At the HSE06 level, kappa-AlCCo₃ shows a near-Fermi-level density of states (DOS, window half-width ≈ 0.4 eV) of 0.308 states/eV per atom.

At the HSE06 level, the (112̄0) face of HfNbTa (P3m1) (11.7 Å film) shows an E_vac − EF of 4.6 eV.